Calculated properties

DFT-r2SCAN run on Li3AuCl4 in P-1 finished: average volume per atom = 19.6 Å3/atom